the study of adsorption in HSE06 (starting from r²SCAN's structures) gives D022 TiAl3 (001) an E_ads(H) from HSE06 of -0.89 eV.